| Compound | Symmetry | Case | Method | Remark | Result |
|---|---|---|---|---|---|
| tetragonal ordered AlAs0.8Sb0.2 | I-4m2, no. 119 | - | r²SCAN | - | computed Eg 1.47 eV |
| tetragonal Ti5Co | P4/mmm, no. 123 | - | r²SCAN | - | density of states within about 0.2 eV of the Fermi energy 1.121 states/eV per atom; spin polarization P close to the Fermi level 0.82 %; maximum spin magnetic moment on a single atom 1.211 Bohr magnetons |
| Hf4Si2AsPTe4 | I-42m | - | DFT-LDA | doubtful: it includes the strain energy of another functional's geometry | formation energy -0.82 eV per atom |
| Mg3Zn2S3Se2 | Cm | - | vdW-DF2 | - | formation energy referenced to the Cm phases of Zn5S3Se2 and Mg5S3Se2 17.59 meV atom⁻¹ |
| Ba2Ga2Al2Se5S3 | P1 | - | r²SCAN | - | average electron effective mass 0.36 m₀ |
| trigonal BaZrV2O8 | P-3m1, no. 164 | - | r²SCAN | - | formation energy -3.12 eV per atom |
| RhClBr2 | C2/m | - | rVV10 | doubtful | orientationally averaged effective hole mass (harmonic average) 2.822 m₀ |
| orthorhombic MnIr2 | Cmmm, no. 65 | uniaxial [010] strain of +3.6% | r²SCAN+rVV10 | - | V/N 14.0 A^3/atom |
| monoclinic Si2Se2SO | C2, no. 5 | - | GGA-PBEsol | - | static εr 7.7 |
| tetragonal TiRuCN | I-4m2, no. 119 | - | SCAN | - | V/N 9.8 A^3/atom |
| trigonal FeCu3C6N6 | P-31m, no. 162 | - | SCAN | - | maximum spin magnetic moment on a single atom 0.455 Bohr magnetons |
| rhombohedral LiSnAs | R-3m, no. 166 | - | GGA-PBEsol | - | V/N 21.8 A^3/atom |